When the reaction Si-O + HCl → Si-Cl + H-O of one molecule with one Si-O bond in fluorinated silica glass (SiOF) at 7 at.% F (simulated as Si36F8O68) (for one representative 1.6 Å Si–O bond, attacked Si coordinated by 3 O and 1 F, leaving O by 2 Si, Si–O–Si angle 136°) is calculated with r2SCAN on r2SCAN+rVV10 geometries (remark: the same calculation in r2SCAN+rVV10 missed its lab check on reaction energies; the glass is a bond-switching model), the reaction energy ΔE referenced to the isolated molecule and the bare glass, negative if favorable is 0.94 eV. We ran r2SCAN+rVV10 on the reaction RuO4 → RuO3* + O* at a full inhibitor layer of bis(dimethylamino)dimethylsilane (bound by SiMe2(NMe2)2 → SiC6H17N2* + ½ H2; 1.9 per nm²) on pristine Ru(0001) (1.57 nm² periodic slab model) (remark: not checked against measurements; other bonds change too; the inhibitors move aside, over an unknown barrier) and found that its reaction energy to the adsorbed products, relative to the separated reactants is -5.75 eV. When the reaction Ru(dmbd)(CO)2* + H2 → Ru(dmbd)(CO)(H2)* + CO on a-HfO2 surface terminated by OH (6.7 nm⁻²), with Ru(dmbd)(CO)2 chemisorbed through loss of CO from Ru(dmbd)(CO)3 (1.19 nm² periodic slab model) is calculated with rev-vdW-DF2//r2SCAN+rVV10 (remark: not checked against measurements; one patch of a glass that a learned potential made; the precursor's own reaction is doubtful), the reaction energy to the adsorbed products, relative to the separated reactants is 1.17 eV, the reaction energy including product desorption, relative to the separated reactants is 1.37 eV and the desorption energy of the gaseous by-product is 0.19 eV. When NCCN* → 2 CN* on Mo(110) is calculated with rev-vdW-DF2 (remark: not checked against measurements), the reaction energy with each species adsorbed separately is -1.04 eV. We ran r2SCAN+rVV10//rev-vdW-DF2 on H loss from CH3CHCH3* to give CH3CCH3* and H* on Si-terminated C49-TiSi2(021) (a axis shortest, b axis longest) (remark: not checked against measurements) and found that its reaction energy with each species adsorbed separately is 0.63 eV. When the reaction Hf(OiPr)4 → Hf(OiPr)3* + OiPr* (Hf(OiPr)4 = tetraisopropoxohafnium) at a full inhibitor layer of bis(dimethylamino)dimethylsilane (bound by SiMe2(NMe2)2 → SiC4H12N* + C2H6N*; 1.3 per nm²) on bare W(110) (1.48 nm² cell) is calculated with rev-vdW-DF2//r2SCAN+rVV10 (remark: not checked against measurements; the inhibitors move aside, over an unknown barrier), the reaction energy to the adsorbed products, relative to the separated reactants is 0.64 eV. We ran r2SCAN+rVV10//rev-vdW-DF2 on the reaction Co(cyclo[CCHCHCHCH])* → Co* + cyclo[CCHCHCHCH]* on Co/Si-terminated CoSi(100) (remark: this method puts whole depositions too far uphill; the energy of spin polarization is rev-vdW-DF2's; the slab's lower magnetic state isn't used) and found that its reaction energy with each species adsorbed separately is 1.53 eV. When the reaction BuSH → SBu* + H* (by S-H scission, opening one of the surface's Si-O bonds; BuSH = butanethiol) on α-cristobalite SiO2(101) surface with 4.9 OCH3 groups per nm² (1.63 nm² periodic slab model) is calculated with rev-vdW-DF2//r2SCAN+rVV10 (remark: not checked against measurements), the ΔEr for forming the adsorbed products from the non-interacting reactants, with the surface annealed is 1.15 eV. We ran RPBE//rev-vdW-DF2 on PH3* → PH2* + H* on the Mo/N-terminated β-Mo2N(001) surface (remark: not checked against measurements) and found that its reaction energy with each species adsorbed separately is -0.74 eV. When the reaction SiCl3OCH(CH2N(CH3)2)(CH3)* → SiCl2OCH(CH2N(CH3)2)(CH3)* + Cl* on Si-terminated NiSi2(111) is calculated with RPBE//rev-vdW-DF2 (remark: not checked against measurements), the reaction energy with each species adsorbed separately is -0.40 eV. When the reaction AlH2(dmap)* → AlH2* + dmap* on Al/Ni-terminated NiAl(110) (dmap: 1-dimethylamino-2-propoxide) is calculated with optB88-vdW//rev-vdW-DF2 (remark: this method puts whole depositions too far uphill), the reaction energy with each species adsorbed separately is 0.78 eV. We ran optB88-vdW//rev-vdW-DF2 on the reaction of adsorbed WF6 with adsorbed Si to form adsorbed WF5 and adsorbed SiF on the Si-terminated (112) surface of WSi2 in the tetragonal structure (remark: this method puts whole depositions too far uphill; the surface itself rearranges) and found that its reaction energy with each species adsorbed separately is -0.57 eV. When the dissociation step *Ir(CO)3 → *Ir(CO)2 + *CO on the (211) facet of Ir is calculated with RPBE//rev-vdW-DF2 (remark: this method puts whole depositions too far uphill), the reaction energy with each species adsorbed separately is -0.87 eV. We ran optB88-vdW//r2SCAN+rVV10 on the reaction N-H* + SiH4 → N-SiH3* + H2 on NH2/NH-terminated amorphous Si3N4 (4.3 NH2/nm², 4.3 NH/nm²) (1.16 nm² periodic slab model) (remark: not checked against measurements; its edge-sharing tetrahedra may be unusually reactive; one patch of a glass that a learned potential made; the slab has a lower form) and found that its reaction energy to the adsorbed products, relative to the separated reactants is -0.78 eV, its reaction energy including product desorption, relative to the separated reactants is -0.67 eV and its desorption energy of the gaseous by-product is 0.11 eV. We ran r2SCAN+rVV10 on the etch step *Zr + *OH + HBr(g) → *Zr-Br + H2O(g) (HBr turning OH into H2O) on hydroxylated m-ZrO2(-111) [4.5 bridging OH nm⁻²] (in-plane supercell area: 1.33 nm2) (remark: not checked against measurements) and found that its reaction energy at infinite separation of both reactants and products is -0.75 eV. We ran HSE06-D3(BJ)//r2SCAN+rVV10 on the reaction Cl* + H* → HCl(g) (recombinative desorption) with one atom from each of two neighbouring top atoms that aren't dimerised (GeH-Cl and GeH-H) on otherwise H-saturated Si(001)(2×1) (2.36 nm² simulation cell) (remark: not checked against measurements; the surface rearranged as it relaxed) and found that its reaction energy to the separated products is 0.46 eV, its reaction energy, final state = products on the surface before desorption is 0.29 eV and its desorption energy of the gaseous product is 0.17 eV.